Simulation summary

- Cd3In2GaP3Se3 [Cm]: rMS-RPBEl electron effective mass m* 0.07 m₀
- cubic Ra2YSbO6 [Fm-3m, cubic]: PBEsol volumetric mass density 8.266 g/cm^3, average nearest-neighbour interatomic distance 2.230 Å, a 8.479 Å, average of the 6 shortest interatomic distances from the Sb site 2.010 Å